formula; case; theory; Hirshfeld spin population on the trimethylsiloxo ligand
gaseous SnCl3(OSiMe3)⁺; doublet, cation of: trichloro(trimethylsiloxo)tin; ωB97X-D3(BJ); 1